Calculations on butylphosphonic acid adsorbed on a-TiO2 with an OH site density of 4.1 sites/nm² (1.46 nm² supercell) with HSE06-D3(BJ)//r2SCAN+rVV10 (remark: not checked against measurements; one patch of a glass that a learned potential made) yield a molecular adsorption energy (negative if bound) of -2.33 eV.